formula	case	method	remark	log10 of the reaction probability per collision from the gas (300 °C, if the layer doesn't block it)
reaction Ir(EtCp)(cod)* → Ir(cyclo[CCH2CH2CHCHCH2CH2CH])(EtCp)* + H* on Ir(111) precovered with 5.6 CO per nm²	1.61 nm² cell, cod: 1,5-cyclooctadiene	harmonic transition-state theory on rev-vdW-DF2	this method missed its lab check on clean surfaces' barriers; the barrier may be too high, as the path starts above the reactants' lowest state; any barrier to entering the layer is left out; may be too fast, as any rise to the separated fragments isn't counted	-1.8
ligand-release step Mo((CH$_{3}$)$_{3}$CN)2(N(CH$_{3}$)$_{2}$)2_ads → Mo((CH$_{3}$)$_{3}$CN)2(N(CH$_{3}$)$_{2}$)_ads + N(CH$_{3}$)$_{2}$_ads on H-precovered Mo(321) (7.8 H per nm²)	lateral cell area: 1.67 nm²	harmonic transition-state theory on RPBE//rev-vdW-DF2	the barrier may be far too high, as the path may not begin at the reactant's lowest pose; the saddle has no imaginary mode on a rigid slab; may be too fast, as any rise to the separated fragments isn't counted	-20.2
HCOOH* → CHOH* + O* on Cp-precovered Ru(0001) (1.9 Cp/nm²)	lateral cell area: 1.59 nm²	harmonic transition-state theory on optB88-vdW//rev-vdW-DF2	the same calculation in rev-vdW-DF2 missed its lab check on clean surfaces' barriers; any barrier to entering the layer is left out	-4.1
reaction Rh(C2H4)2(acac)* → Rh(CH3C(O)CHC(CH2)O)(C2H4)2* + H* on Rh(111) precovered with 10.2 H per nm²	1.57 nm² cell, acac: acetylacetonate	harmonic transition-state theory on rev-vdW-DF2	this method missed its lab check on clean surfaces' barriers; any barrier to entering the layer is left out; may be too fast, as any rise to the separated fragments isn't counted	0.0